Computed values

| crystal | system | theory | remark | E_des of the etch product [eV] |
|---|---|---|---|---|
| (100) facet of δ-ZnCl2 | reaction Zn(PEt3)* + 2 Cl* → Zn vacancy + ZnCl2(PEt3)(g) at a top Zn atom (originally bonded to 4 Cl), 1.82 nm² cell | RPBE//r2SCAN+rVV10 | not checked against measurements | 0.51 |
| fluorinated monoclinic ZrO2(-111), with 18.0 F per nm² | reaction Zr(CF3COO)2* + 2 F* → Zr vacancy + ZrF2(CF3COO)2(g) at a top Zr atom (originally bonded to 6 F; already out on the surface, 6.4 Å from its lattice site), in a rebuilt form of the surface, 1.33 nm² cell | ωB97M-V//r2SCAN+rVV10 | not checked against measurements; the surface has many rebuilt forms, and lower ones may exist; the surface is metastable, as it has a lower form | 3.80 |
| (010) facet of YF3 | reaction Y(Me2amd)3* → Y vacancy + Y(Me2amd)3(g) (Me2amd = N,N'-dimethylacetamidinate) at a top Y atom (originally bonded to 8 F), 1.66 nm² cell | r2SCAN+rVV10 | not checked against measurements; a state may be metastable | 3.61 |
| (10-10) facet of LaCl3 | reaction LaI3* → La vacancy + LaI3(g) at a top La atom (originally bonded to 8 Cl), 1.96 nm² cell | r2SCAN+rVV10 | not checked against measurements; a state may be metastable | 4.93 |
| sixfold-coordinated site on GaF3(01-12) | reaction Ga(HCOO)* + 2 F* → Ga vacancy + GaF2(HCOO)(g) at a top Ga atom (originally bonded to 6 F), 2.01 nm² cell | HSE06-D3(BJ)//r2SCAN+rVV10 | not checked against measurements; a state may be metastable | 4.73 |
| α-PdCl2 (110) | reaction Pd(CH3CN)2* + 2 Cl* → Pd vacancy + PdCl2(CH3CN)2(g) at a top Pd atom (originally bonded to 4 Cl), 1.55 nm² cell | r2SCAN+rVV10 | not checked against measurements; a state may be metastable | 3.20 |
| α-AlF3(01-12) at the hexacoordinated surface site | reaction AlH3* → Al vacancy + AlH3(g) at a top Al atom (originally bonded to 6 F), 1.92 nm² cell | rev-vdW-DF2//r2SCAN+rVV10 | not checked against measurements | 3.87 |
| sixfold-coordinated site on ScF3(100) | reaction Sc(py)* + 3 F* → Sc vacancy + ScF3(py)(g) (py = pyridine) at a top Sc atom (originally bonded to 6 F), 1.62 nm² cell | ωB97M-V//r2SCAN+rVV10 | not checked against measurements; a state may be metastable; includes a rearrangement of the surface; the vacancy's form may be peculiar to r2SCAN+rVV10 | 4.48 |
| β-ZrF4(100) with one added ZrF4 unit | reaction Zr(OH)3* + F* → ZrF(OH)3(g) at the added Zr atom (originally bonded to 6 F), 1.54 nm² cell | RPBE//r2SCAN+rVV10 | not checked against measurements | -0.16 |
| fluorinated (010)-oriented beta-phase Ga2O3, fluorine areal density 11.6×10¹⁴ cm⁻² | reaction Ga(CF3COO)3* → Ga vacancy + Ga(CF3COO)3(g) at a top Ga atom (originally bonded to 3 F and 2 O), 1.37 nm² cell | ωB97M-V//r2SCAN+rVV10 | not checked against measurements; a state may be metastable; the surface is metastable, as it has a lower form | 5.65 |
| (110) facet of MgF2 | reaction Mg(OH)2* → Mg vacancy + Mg(OH)2(g) at a top Mg atom (originally bonded to 5 F), 1.58 nm² cell | HSE06-D3(BJ)//r2SCAN+rVV10 | not checked against measurements | 6.19 |
| (10-14) facet of MnCl2 | reaction MnBr2* → Mn vacancy + MnBr2(g) at a top Mn atom (originally bonded to 5 Cl), 1.58 nm² cell | RPBE//r2SCAN+rVV10 | not checked against measurements | 0.97 |
| bare bixbyite Y2O3(111) surface | reaction YCl3(py)* + 3 H* (on O) → Y vacancy holding 3 H + YCl3(py)(g) (py = pyridine) at a top Y atom (originally bonded to 5 O), 1.94 nm² cell | RPBE//r2SCAN+rVV10 | not checked against measurements; a state may be metastable | 3.75 |
| (0001) surface of fluorinated α-Al2O3, 15.3 F atoms/nm² | reaction Al(SCH3)* + 2 F* → Al vacancy + AlF2(SCH3)(g) at a top Al atom (originally bonded to 3 O and 3 F), 1.37 nm² cell | RPBE//r2SCAN+rVV10 | not checked against measurements | 1.15 |
| SrF2(111) | reaction Sr(CF3COO)2* → Sr vacancy + Sr(CF3COO)2(g) at a top Sr atom (originally bonded to 7 F), 1.29 nm² cell | HSE06-D3(BJ)//r2SCAN+rVV10 | not checked against measurements | 5.89 |